Simulation summary

Within r2SCAN+rVV10, Bi₂SnLa₄Se (P2/m) is found to have a mean Bader atomic volume of lanthanum of 25.0 Å³, a mean Bader atomic volume of tin of 44.5 Å³, a mean Bader atomic volume of bismuth of 45.9 Å³ and a mean Bader atomic volume of selenium of 37.1 Å³.
Y₃Se₂S (Immm) was studied in r2SCAN, where its interband part of Im ε(ω) at a photon energy of 3 eV equals 1.5 and its interband part of Im ε(ω) at a photon energy of 5 eV equals 5.2.
SrAg2BiSb (P4/nmm) was studied in r2SCAN+rVV10, where its K0 equals 58 GPa.
NpLi₃O₄ (I4/mmm) was studied in r2SCAN, where its conduction-band effective mass parallel to the ab plane equals 3.3 m_0.
Within HSE06, C6H6N2O2 (P21/c) is found to have a calculated smallest direct gap of 2.16 eV and a calculated energy gap including spin-orbit interaction of 2.07 eV.
Within r2SCAN, Nb₄CrS₈ (P6₃/mmc) is found to have a ⟨q_Bader⟩(Cr) of 1.35 e, a ⟨q_Bader⟩(Nb) of 1.57 e and a ⟨q_Bader⟩(S) of -0.95 e.
Within r2SCAN, V₄GaTe₄Se₄ (F4̄3m) is found to have a first-neighbor distance r(V–Se) of 2.45 angstrom and a first-neighbor distance r(Ga–Te) of 2.56 angstrom.
Within r2SCAN, Ga₂Co₃Fe (P3̄m1) is found to have a mean atomic volume of 11.6 Å^3/atom.